First-principles data

hexagonal K3 S1 Se2 in P-62m, No. 189; phonons at Γ and the response to a field (r2SCAN); εs (AMSET input): 5.5; effective POP energy: 21 meV
C15 ZrV2; r²SCAN (remark: the magnetic order is undecided); maximum on-site magnetic moment: 1.18 μ_B; Js: 0.00 T; absolute spin polarisation at the Fermi level: 0.00 %; min(E_non-FM) − EFM: -17 meV per magnetic atom
hexagonal ordered Sc1.5Ga0.5N in P63/mmc, No. 194, (10-10) surface plane; r²SCAN; work function φ: 3.0 eV
SbO(PO4) in C2/c; HSE; calculated band-gap energy: 4.8 eV
ScIn3S6 in R3; r2SCAN+rVV10; theoretical density: 4.43 g/cm^3; E_hull (compound itself excluded from the hull): 28 meV per atom; cohesion energy: 4.15 eV per atom
tetragonal rubidium perrhenate in I41/a, No. 88; r2SCAN+rVV10; volume per atom: 18 A^3/atom
tetragonal Ca1 Cd1 Se2 in P-4m2, No. 115; r2SCAN+rVV10; shear modulus G: 6 GPa; Young's modulus (Y): 18 GPa
tetragonal Hf1 Sb1 Zr1 in I4/mmm, No. 139, (112) surface plane; r²SCAN; work function φ: 3.9 eV
orthorhombic Mg1 Ni2 O5 in Cmcm, No. 63, (010) surface plane; r²SCAN; specific surface energy: 0.4 J/m2
monoclinic Cd1 Se3 Zn2 in Cc, No. 9; r2SCAN+rVV10; shear modulus G: 23 GPa; Young's modulus (Y): 62 GPa
monoclinic yttrium monocarbide in C2/m, No. 12; rev-vdW-DF2; E_f: -0.3 eV per atom
monoclinic Ag1 F1 O1 in P21/c, No. 14; r²SCAN; theoretical density: 5.91 g/cm^3; E_hull (compound itself excluded from the hull): 214 meV per atom; cohesion energy: 2.76 eV per atom
cubic Mg3 Sn1 Y4 in Im-3m, No. 229; r²SCAN; theoretical density: 4.23 g/cm^3; E_hull (compound itself excluded from the hull): 42 meV per atom; cohesion energy: 3.43 eV per atom; electronic DOS g(EF): 0.71 per eV per atom
monoclinic Al1 Cl6 Cr1 in C2, No. 5; r2SCAN+U+rVV10; E_f: -1.6 eV per atom
triclinic Cu1 Ge4 O12 Y2 in P-1, No. 2; HSE; calculated Eg (direct): 4.60 eV
tetragonal Ga2 Ge1 Se1 in I-42d, No. 122; a fit to the RPA's screening (on r2SCAN's bands); inverse range of the dielectric screening: 1.18 Å⁻¹
AgCu2PS4 in Pmn21; r2SCAN+rVV10; volume per atom: 18 A^3/atom
LaMnGaO5 in Pbam; r2SCAN+U; calculated Eg (direct): 2.22 eV
MgAu2 in Cmcm, (131) surface; RPBE (remark: on (131), next to Au and Mg); E_ads(dissociated H2, adjacent fragments, RPBE): 0.47 eV
hexagonal N1 Sb3 Zr5 in P63/mcm, No. 193; r²SCAN; theoretical density: 7.82 g/cm^3; E_hull (compound itself excluded from the hull): 30 meV per atom; cohesion energy: 5.59 eV per atom; electronic DOS g(EF): 0.63 per eV per atom
tetragonal As2 Bi1 O8 Y1 in I-4m2, No. 119; r²SCAN; theoretical density: 5.83 g/cm^3; E_hull (compound itself excluded from the hull): 13 meV per atom; cohesion energy: 4.92 eV per atom
DyTiSbO6 in P312; HSE; lattice thermal conductivity (LTC) along the highest-LTC direction, HSE06-BTE, 300 K: 7.66 W m⁻¹ K⁻¹
rhombohedral F6 Pd1 Zn1 in R-3, No. 148, temperature: 300; GGA-PBEsol; phonon thermal conductivity κph in the best heat-conducting direction at 300 K (Boltzmann transport, PBEsol functional): 7.53 W m⁻¹ K⁻¹; orientation-averaged κph at 300 K with all elements monoisotopic, from PBEsol Boltzmann transport: 6.11 W m⁻¹ K⁻¹; four-phonon scattering fraction for heat-carrying phonons at 300 K (BTE, PBEsol): 11.0 %; MFP above which phonons contribute half of κL at 300 K from the Boltzmann transport equation with PBEsol: 22.1 nm; PBEsol lattice thermal conductivity κa at T = 300 K from the Peierls–Boltzmann equation: 5.36 W m⁻¹ K⁻¹; lattice thermal conductivity along the b axis at 300 K from the Boltzmann transport equation with PBEsol: 5.36 W m⁻¹ K⁻¹
monoclinic ordered Zr0.5Ti2.5N2 in C2/m, No. 12; r2SCAN, at 300 K with vibrations; r2SCAN volume at 300 K including vibrational effects: 12.01 A^3/atom